crystal & functional & remark & minimum As–W distance for defect charge -1 [Å] & net Bader charge of As in the -1 charge state [e] \\
\hline
As on S's site in free-standing monolayer 2H-WS2 & HSE06 & such sites, shapes and spins missed their lab check & 2.55 & -0.35 \\